Computed values

Zn3Co3(AsO4)4 in P21/c; r²SCAN+U; theoretical band gap: 2.76 eV
intermetallic CoRh₂Ir in I4/mmm; DFT-r2SCAN; net magnetic moment: 0.00 μB per atom